NbBaLiTe4 in I-4 by r2SCAN+rVV10 → density 4.82 g/cm³, energy above competing phases 162 meV/atom, cohesive energy 3.89 eV/atom
chalcopyrite ZnSiSb2, spin-unpolarized by r2SCAN+rVV10 → density 5.15 g/cm³, cohesive energy 3.01 eV/atom